First-principles data

PET-OMat-S (machine-learned potential) predicts that orthorhombic Hf4Zr2TiCrN4 (Imm2, orthorhombic) (remark: doubtful: the cell and its end members may not have kept one structure) has a mixing enthalpy with respect to Amm2 Hf2ZrTiN2 and Amm2 Hf2ZrCrN2 of 7.986 meV/atom.